W(P) Σ3 (112)/[1-10] symmetric tilt grain boundary, bcc W host with P at the boundary (solute concentration at the boundary of 1 atom/0.74 nm²) was studied in PBEsol (remark: the same calculation in r2SCAN missed its lab check), where its E$_{seg}$ at the most favorable segregation site, relative to a substitutional site in bulk W (negative if bound) equals -0.58 eV.

La on Hf's site next to interstitial Cu in monoclinic HfO2 (space group P21/c) (charge -2) was studied in r2SCAN (remark: such values missed their lab check, which had only other elements; the frozen core may make Hf's shifts 10 to 20% too large), where its initial-state ΔE$_{B}$(Hf 4f), defective minus perfect crystal, for a single atom 2.7 Å from the defect centre (lower signed value of 2 site types there) equals -0.73 eV, its initial-state Hf 4f core-level shift (CLS, binding-energy scale) from pristine bulk for one atom in the shell 2.7 Å from the defect center, higher in value of the shell's 2 site classes equals -0.44 eV, its initial-state ΔBE(Hf 4f) vs. defect-free crystal (single atom at r = 2.8 Å from defect center) equals -0.70 eV, its initial-state ΔBE(Hf 4f) vs. defect-free crystal (single atom at r = 3.9 Å from defect center) equals -0.76 eV and its initial-state ΔBE(Hf 4f) vs. defect-free crystal (single atom at r = 5.3 Å from defect center) equals -0.61 eV.

hydrogen loss from adsorbed SiH$_{2}$CH$_{3}$ (SiH$_{2}$CH$_{3}$* → SiHCH$_{3}$* + H*) on the Mo/Si-terminated (110) slab of tetragonal MoSi$_{2}$ was studied in harmonic transition-state theory on rev-vdW-DF2 (remark: this method missed its lab check on barriers), where its log10 k$_{f}$(200 °C) in s⁻¹ equals 11.0, its log10 k$_{f}$(300 °C) in s⁻¹ equals 11.4, its log10 k$_{f}$(400 °C) in s⁻¹ equals 11.6 and its log10 of the backward rate constant in site⁻¹ s⁻¹ at 300 °C and unit coverages equals 7.7.

Within LDA, Zr-doped PbTiO$_{3}$ perovskite (6 Zr replacing Ti per 8 f.u.) (single SQS, relaxed to zero stress) (remark: not checked against measurements) is found to have a relative energy ΔE referenced to 0.25 perovskite PbTiO$_{3}$ and 0.75 perovskite PbZrO$_{3}$ of 36.9 meV per formula unit.

One He atom in vitreous Hf$_{2}$Si$_{2}$O$_{5}$N$_{2}$ (at rest in the deepest energy well of a single cell, centered 2.69 Å from the closest atom of the undisturbed matrix, with a closest contact of 2.70 Å between He and O) was studied in r2SCAN+rVV10 (remark: a learned potential made the glass), where its Bader charge on He equals -0.02 e, its largest shift in position of a host atom equals 0.02 Å and its glass deformation energy E$_{def}$ equals 0.00 eV.

The reaction Zr* + 4 F* + 2 Htfac(g) → Zr vacancy + ZrF2(tfac)2(g) + 2 HF(g) (tfac = trifluoroacetylacetonate) at a top Zr atom (originally bonded to 6 F) on β-ZrF$_{4}$(100) surface (periodic surface cell, 1.54 nm² in area) was studied in r2SCAN+rVV10 (remark: this method missed its lab check on which materials etch), where its overall reaction energy per removed atom equals 3.03 eV.

Within HSE06, a silicon dangling bond back-bonded to three silicon atoms near the interface of HfSiO$_{4}$ with Si(001) (0.6 Å into the Si from interface 1, the upper (001) face of Si against HfSiO4, total charge 0, reaction: Si• + H2S → Si-SH + H) (remark: one path at one site in one model; a route with other bond changes is lower; the released atom ends up bonded, not free; an end point may not be fully relaxed; more than one step, with one saddle converged; not checked against measurements) is found to have an E$_{TS}$ − E$_{FS}$ of 0.37 eV.

A boron atom occupying a lanthanum lattice site in rhombohedral perovskite lanthanum aluminum oxide was studied in DD-RSH-CAM, where its closest boron–oxygen distance, charge state +1 equals 1.36 Å, its off-center displacement of B (charge state +1) equals 1.58 Å, its closest boron–oxygen distance, charge state 0 equals 1.36 Å, its off-center displacement of B (charge state 0) equals 1.58 Å, its closest boron–oxygen distance, charge state -2 equals 1.32 Å and its off-center displacement of B (charge state -2) equals 0.81 Å.

the reaction Al(C2H5)3* → Al(C2H5)2* + C2H5* on Al/Ni-terminated NiAl(110) precovered with 3.0 (EtCp) per nm² (1.64 nm² cell) was studied in RPBE//rev-vdW-DF2 (remark: it may split as it lands; the reactant is unbound in this method, so this means little), where its barrier height from the adsorbed reactant to the transition state equals 1.36 eV.

the aqueous cleavage of the Sn-O bond of Sn(CH3)(OH)2-OSn(OH)2CH3 (a cluster model of a tin-oxo resist) by two HF (1 M preassembled etchant plus 3 more explicit water molecules, initial binding of the incoming ligand at the metal, not the lowest channel identified) was studied in ωB97M-V/C-PCM//B3LYP-D4 (remark: this method missed its lab check; the metal has fewer neighbors than in many solids, so may react far more easily than its film; the metal may hold too few waters; ωB97M-V's barriers on metals are below measured ones; forms with a further bridge, which can be much lower, were left out), where its largest free energy barrier at 25 °C measured from the reactants or any preceding minimum equals 46.0 kJ/mol.

A defect pair of a molybdenum atom occupying a tungsten lattice site and a chlorine atom occupying a sulfur lattice site in 2H-tungsten disulphide (space group P6$_{3}$/mmc) (2H polytype, at the measured lattice, charge +1, atom: S with 2 W at 2.39 Å and 1 Mo at 2.40 Å, 2.4 Å from the defect) was studied in PBEsol ΔSCF on r2SCAN geometries (remark: such values missed their lab check, which had only other elements), where its S 2p core-electron binding energy shift (ΔCEBE) relative to the pristine lattice equals 0.45 eV.

Within PBEsol (partly with r2SCAN force constants) + T-matrix and Boltzmann transport, a strontium atom occupying a zinc lattice site in ZnInGaO$_{4}$ (indium gallium zinc oxide) (space group R3m) (modeled as ordered, uncharged defects at 1E20/cm³) (remark: the same calculation in r2SCAN missed its lab check; the real, disordered material conducts heat much less well) is found to have a lattice thermal conductivity perpendicular to the c axis at 300 K of 17.3 W/m·K and a κ$_{ph}$(300 K) along c of 11.4 W/m·K.